crystal; space group; case; method; remark; result
Li₄Ca₂MgSi₂N₆; #12; -; GLLB-SC; -; "computed largest E_g near the Fermi energy 6.076 eV; computed E_LUMO − E_HOMO 6.076 eV"
zinc-blende cadmium monosulfide; -; Ni-for-Cd substitution, 1 in 16; DFT (r2SCAN); -; substitution energy 1.65 eV
TaCo₂Ni (100) surface; #119; 7.2 Å film; vdW-DF-cx; -; "DOS near E_F (about ±0.2 eV) 1.213 states/eV per atom; spin polarisation near the Fermi level -31.80 %; largest local magnetic moment (spin contribution) 1.412 Bohr magnetons"
MgHg₂S₃ (010) surface; #44; 6.1 Å film; revTPSS; doubtful: it includes the strain energy of another functional's geometry; surface energy γ 0.22 J m⁻²
Ti3MoRh2; P-3m1; Ag substituting for Rh (next to 8 Ti), 1 in 12; PET-OMat-S (machine-learned potential); -; substitution energy 2.20 eV
CsKLiAlH6; F-43m; -; AM05; -; ΔE_f -0.20 eV per atom
CaIrGa₄; #51; -; hybrid DFT (HSE06); -; computed bandgap energy 0.00 eV
HfTa2MoC4; I-4m2; -; r2SCAN+SOC; -; DOS near E_F (about ±0.4 eV) 0.371 states/eV per atom
UBiTe; #129; -; hybrid DFT (HSE06); doubtful: it includes the strain energy of another functional's geometry; ΔE_f -1.01 eV per atom
MoAl₄; #87; -; SevenNet-0 (machine-learned potential); "doubtful: it relaxed to a cell whose proportions differ from the given one's by over 8%; without LO-TO splitting"; top zone-centre optical mode 233 cm-1
TeSe3O8; C2; -; hybrid DFT (HSE06); -; computed bandgap energy 3.93 eV
TiV₅ (110) surface; #12; 7.3 Å film; hybrid DFT (HSE06); doubtful: it includes the strain energy of another functional's geometry; surface energy γ 2.42 J m⁻²
Zr₄O; #148; Cl-for-O substitution (site 1 of 2), 1 in 6; DFT (LDA); -; DOS near E_F (about ±0.4 eV) 0.753 states/eV per atom
La₂AlSi; #26; -; DFT (r2SCAN); -; ΔE_f -0.65 eV per atom
SrHf3N4; P63/mmc; P substituting for N (6-fold site), 1 in 24; DFT-PBEsol; -; DOS near E_F (about ±0.4 eV) 0.238 states/eV per atom
alpha′-Ag₃In; #221; Pt-for-In substitution, 1 in 8; DFT-PBEsol; -; DOS near E_F (about ±0.4 eV) 0.294 states/eV per atom
NbVO₅ (100) surface; #129; 6.8 Å film; optPBE-vdW; -; conduction band minimum below the vacuum level 5.28 eV
La₂AgP₂O (110) surface; #12; 12.1 Å film; DFT (r2SCAN); -; surface energy γ 1.12 J m⁻²
BaSrUNiO₆; #216; -; PBEsol+U; -; "VRH shear modulus G 52.60 GPa; isotropic Young's modulus in the Voigt–Reuss–Hill (VRH) scheme 139.4 GPa; frequency of the highest optical mode at Γ in the computed cell 707.5 cm-1; largest local magnetic moment (spin contribution) 1.414 Bohr magnetons; Poisson's ratio (Hill) 0.326; polycrystalline longitudinal elastic wave velocity v_l 5.216 km s⁻¹"
Co₂Pt₂NiAl (110) surface; #99; 3.8 Å film; DFT-PBEsol; doubtful; spin polarisation near the Fermi level -64.05 %
MgAu3Zn4; C2/m; (010) surface, 9.1 Å film; hybrid DFT (HSE06); -; computed bandgap energy 0.00 eV
MoSi₂O₆ (001) surface; #15; 4.9 Å film; hybrid DFT (HSE06); -; computed bandgap energy 1.61 eV
Pd3Sn; I4/mmm; (100) surface, 8.1 Å film; DFT (r2SCAN); -; E_vac − E_F 4.58 eV
MnPt₂Ni₉; -; slab model of the (0001) surface, about 12 Å thick ({111} on the underlying cubic axes), with Fe for the outermost Ni; DFT-PBEsol; -; "average nearest-neighbor distance 2.500 Å; thickness d from the bottommost to the topmost atom 10.41 Å; substituent–host NN distance in the slab 2.527 Å"
Au₆Ag₂Ge (110) surface; #65; 13.8 Å film; TM; -; E_vac − E_F 4.90 eV
YNiGe; #62; -; DFT (LDA); -; DOS near E_F (about ±0.4 eV) 0.594 states/eV per atom
La₇RuPt₄; #8; -; DFT (r2SCAN); -; DOS near E_F (about ±0.4 eV) 0.723 states/eV per atom
V₂W₃N₅; #8; neutral O interstitial, 30-atom cell, from the pure elements; DFT-PBEsol; -; formation enthalpy 4.84 eV
Co5Si; P4/mmm; -; DFT (r2SCAN); -; ΔE_f -0.13 eV per atom
TaW₃S₇Te; #156; neutral S monovacancy (site 7 of 7), 36-atom cell; DFT (LDA); -; DOS near E_F (about ±0.4 eV) 0.182 states/eV per atom
Y₅AuSe₄; #87; -; hybrid DFT (HSE06); doubtful: it includes the strain energy of another functional's geometry; ΔE_f -1.80 eV per atom
YAlGe; #139; Hf-for-Y substitution, 1 in 10; r2SCAN+SOC; -; DOS near E_F (about ±0.4 eV) 0.389 states/eV per atom